Computed values

formula & space group & system & measured & method & theoretical max. energy gap near E_F [eV] & theoretical E_LUMO − E_HOMO [eV] \\
\hline
trigonal CdZn3S2Se2 & No. 156 & - & - & HSE06 & 1.744 & 1.744 \\
rhombohedral Zn2SeTe & No. 160 & zinc-site cadmium (next to 1 Se and 3 Te), 1 in 14 & undoped ZnSe0.5Te0.5 (alloy, F-43m): band gap = 2.12 eV & HSE06@PBE & 1.268 & 1.268 \\